compound; space group; theory; energy relative to the composition-weighted average of Mg2Si2PAs3 and Mg2Ge2PAs3 in their C2 forms [meV per atom]
Mg2SiGePAs3; P1, #1; PBEsol; -0.488